Calculated properties

[r2SCAN] monoclinic HfO2, Ir(i) center, net spin 2 μB at charge +5 and 1 μB at charge +4 (remark: an unsure charge correction; one charge would lose its carrier to a band; the host also self-traps holes; such energies were too low in their lab check): vertical excitation energy from the VBM to the defect level, initial charge state +5 = 0.36 eV